First-principles data

Calculations on Mg(BF4)(HF2) [Cmme] (orbitals: B F H Mg) with r2SCAN+rVV10 yield a relative Mg-s weight at the conduction band edge of the isolated layer of 54 %.